Simulation summary

When a two-dimensional crystal of trigonal magnesium manganese iodide (Mg₂MnI₆) (#162) (1 layer) is calculated with r2SCAN+rVV10, the highest spin moment of any atom is 4.633 μ_B.

We ran r2SCAN+D3(BJ)-ATM on V_Au⁰ in orthorhombic intermetallic AuAg₅In₂ (#55) (32-atom cell, from the pure elements) and found that its defect formation enthalpy ΔH_f is 0.9 eV.

When tetragonal Ge1 Si5 W3 (#107) is calculated with PBEsol, the DOS within ~0.2 eV of E_F is 0.107 states/eV per atom, the shear modulus (VRH average) is 191.7 GPa, the VRH-averaged elastic modulus E is 447.7 GPa, the elastic stiffness c11 is 429.5 GPa, the elastic stiffness c12 is 123.1 GPa and the elastic stiffness c13 is 99.57 GPa.

When Na_Ca in monoclinic calcium niobium oxide (Ca₂Nb₂O₇) (#12) (1 in 6) is calculated with HSE06, the calculated largest E_g near the Fermi energy is 5.072 eV, the calculated electronic gap between occupied and empty levels is 0.083 eV, the net spin magnetisation per cell is 1 μ_B and the highest spin moment of any atom is 0.201 μ_B. Experimentally, undoped Ca2Nb2O7 (phase not stated) has a band gap of 4.3 eV (powder).

We ran HSE06 on Sn_Ga in hexagonal intermetallic MgPd₂Ga (#194) (1 in 8) (remark: doubtful: it includes the strain energy of another functional's geometry) and found that its energy of substitution is 0.3 eV.

When the (010) surface of FePdSb4 (P21/c) (6.4 Å film) is calculated with TM (remark: doubtful: it includes the strain energy of another functional's geometry), the surface formation energy is 0.8 J m⁻².

We ran PBEsol on tetragonal Al1 Co2 Ga1 Ir2 Ti2 (#115) and found that its DOS within ~0.4 eV of E_F is 0.523 states/eV per atom, its spin polarisation of the electronic states near the Fermi level is 37.32 % and its highest spin moment of any atom is 0.927 μ_B.

When Sb substituting for Si in Co2HfSi2 (I4/mmm) (1 in 10) is calculated with rVV10 (remark: doubtful: it includes the strain energy of another functional's geometry), the energy of substitution is 2.5 eV.

We ran r2SCAN on O_N in hexagonal Ni₃N (1 in 6) and found that its DOS within ~0.4 eV of E_F is 0.663 states/eV per atom.

We ran OFR2 on Pb substituting for Sn (site 3 of 4) in NiAuSn6 (C2/m) (1 in 24) (remark: doubtful: it includes the strain energy of another functional's geometry) and found that its energy of substitution is 0.2 eV.

We ran SG4 on Liᵢ⁰ in monoclinic ordered Sn₀.₄Ge₀.₆ (#12) (30-atom cell, Ge-rich) (remark: doubtful: it includes the strain energy of another functional's geometry) and found that its defect formation enthalpy ΔH_f is -0.2 eV.

We ran r2SCAN on orthorhombic Pb4 S4 Se1 Sn1 (#44) (remark: doubtful) and found that its m_e* is 0.14 m0.

We ran PET-OMat-S (machine-learned potential) on the (001) facet of orthorhombic intermetallic Mn₂Pt₆Ni (#69) (11.6 Å film) (remark: not the ground state) and found that its surface formation energy is 1.9 J m⁻².

When P_S in rhombohedral radium strontium sulfide (RaSrS₂) (#166) (1 in 14) is calculated with MVS, the calculated largest E_g near the Fermi energy is 1.391 eV and the calculated electronic gap between occupied and empty levels is 0.627 eV.

We ran HSE06 on Al substituting for Ge (next to 1 Ge, 1 Si and 2 Sn) in Sn3Ge3Si4 (Cm) (1 in 9) (remark: doubtful: it includes the strain energy of another functional's geometry) and found that its energy of substitution is 0.5 eV.

We ran r2SCAN on the (101) facet of tetragonal intermetallic Sc₅Ru₄Ga (#123) (9.4 Å film) and found that its surface formation energy is 2.2 J m⁻².

When the (100) facet of monoclinic intermetallic NbW₂Mo₈ (#12) (16.8 Å film) is calculated with BLYP, the DOS within ~0.2 eV of E_F is 0.731 states/eV per atom.

When the (001) facet of monoclinic hafnium nickel telluride (HfNi₂Te₃) (#12) (14.2 Å film) is calculated with PBEsol, the electron work function is 4.6 eV.

We ran PBEsol on V_O⁰ (next to 1 Cu and 1 Fe) in tetragonal Ba1 Cu4 Fe1 La4 O13 (#83) (46-atom cell, from the pure elements) (remark: doubtful) and found that its defect formation enthalpy ΔH_f is 2.8 eV.

When trigonal zirconium tin selenide (ZrSn₂Se₆) (#163) is calculated with HSE06 (remark: doubtful), the calculated E_gap is 0.5 eV.

When CaY2Te3 (P-3m1) is calculated with PBEsol, the DOS within ~0.4 eV of E_F is 0.394 states/eV per atom.

When the (110) facet of cubic intermetallic MnRh₂Ga (#225) (10.6 Å film) is calculated with PBEsol, the electron work function is 4.7 eV.

When monoclinic B2 Ca1 H13 N3 (#14) is calculated with rVV10, the ΔH_f is -0.5 eV/atom.

When Fe_Ni in triclinic intermetallic Co₆PtNi₂Al₃ (#2) (1 in 4) is calculated with r2SCAN, the DOS within ~0.4 eV of E_F is 0.737 states/eV per atom, the spin polarisation of the electronic states near the Fermi level is -56.75 %, the net spin magnetisation per cell is 24.62 μ_B and the highest spin moment of any atom is 2.958 μ_B.